{"formula": "Heusler Co2TiSi", "xc": "DFT-PBEsol", "DOS near EF (about ±0.2 eV) [states/eV per atom]": 0.456, "average vF [10⁵ m/s]": 2.469, "spin polarisation of the electronic states near the Fermi level [%]": 18.08, "largest atomic spin magnetic moment [μB]": 0.987}